First-principles data

According to rev-vdW-DF2//r²SCAN+rVV10, the reaction MoO2Cl2 → MoO2Cl* + Cl* at a full inhibitor layer of butanal (bound by butanal → C4H7O* + H*; 3.8 per nm²), less one molecule per cell, on bare TiSi2 (C54) (001) (1.57 nm² cell) (remark: not checked against measurements; other bonds change too; the inhibitors move aside, over an unknown barrier; the slab has a lower form) has a reaction energy to the adsorbed products, relative to the separated reactants of -3.61 eV.
According to PBEsol ΔSCF on r²SCAN geometries, a nearest-neighbor B_Ge–V_Si pair in zinc-blende Si0.5Ge0.5 (an ordered alloy, charge +1, atom: Si with 1 B at 2.03 Å and 3 Ge at 2.43 to 2.44 Å, 2.0 Å from the defect) (remark: such values missed their lab check; one k-point can split like atoms by about 0.3 eV; the frozen core may make Si's shifts 10 to 20% too large; less sure, as charge may have moved towards the hole) has a Si 2p BE shift vs. pristine crystal of 0.10 eV.
According to RPBE + a Boltzmann size-effect model, half-Heusler MgPtSb (averaged over orientations, single crystal with fully diffuse surfaces) (remark: not checked against measurements; its bulk resistivity comes from a calculation that missed its lab check) has a resistivity at 295 K for a film thickness of 5 nm of 27.2 uOhm cm, a resistivity at 295 K for a film thickness of 10 nm of 21.2 uOhm cm, a resistivity at 295 K for a film thickness of 20 nm of 18.0 uOhm cm and a resistivity at 295 K for a film thickness of 50 nm of 16.2 uOhm cm.
At the PBEsol ΔSCF on r²SCAN+rVV10 geometries level, a surface O atom (bonded to H and Si, and to Ga of the adsorbate; 0.1 Å above the adsorbate-free surface's top heavy atom) beside intact adsorbed Ga(NMe2)3 on α-cristobalite SiO2(101) with 4.9 Q³ silanols/nm² (coverage 0.61 per nm²) (remark: its lab check passed, but had no case like this; at best metastable, as a reacted form is lower) shows an O 1s core-level binding energy (CLBE, from the surface's pre-adsorption vacuum level, aligned to one measured peak) of 539.14 eV and an O 1s core-level shift with respect to the substrate line of 1.20 eV.
According to PBEsol, Sr-site-substituted SrTiO3 in the perovskite structure (1 Zn per 4 f.u.) (stress-free, space group Pm, pseudocubic axes a ≤ b ≤ c) (remark: not checked against measurements) has a lattice parameter a of 3.808 Å, a lattice constant b of 3.841 Å, a lattice parameter c of 3.994 Å, a volume per f.u. of 58.38 Å³, a mean interoctahedral B–X–B bond angle of 156.6 deg and a max(abs(α − 90°), abs(β − 90°), abs(γ − 90°)) of 1.9 deg.
At the r²SCAN+rVV10 level, a substrate-free HfO2 film with a thickness of 2 cation layers, cut parallel to the (001) plane of the polar Pca21 crystal (polar axis c, in-plane lattice relaxed, with areas as cut, bare, faces named by its polarization as cut) (remark: not checked against measurements; the film left that phase as it relaxed, and what it became depends on the search) shows a ⟨d_bond⟩ in cation layer 1 from the P+ face of 2.043 Å and a ⟨d_bond⟩ in cation layer 2 from the P+ face of 2.043 Å.
According to HSE06 ΔSCF, an O atom (bonded to 2 Si at 1.64 Å with an angle of 164°; 2.4 Å into the amorphous SiO2 from the Si/SiO2 interface at the channel's upper face) in a stack of (001) silicon with ZrO2 over an interlayer of SiO2 (remark: atoms' shifts narrowly missed their lab check; one small model of the interface) has an O 1s core-level shift relative to the mean binding energy inside the amorphous SiO2 on the channel's top face of 0.10 eV.
At the ωB97X-D3(BJ) level, gaseous Co(MeCp)⁻ (quartet, anion of: (methylcyclopentadienyl)cobalt) shows a Hirshfeld charge q(Co) of -0.39 e, a q_Hirshfeld(MeCp) of -0.61 e, a Hirshfeld ρs(Co) of 2.79 and a Hirshfeld ρ_spin(MeCp) of 0.21.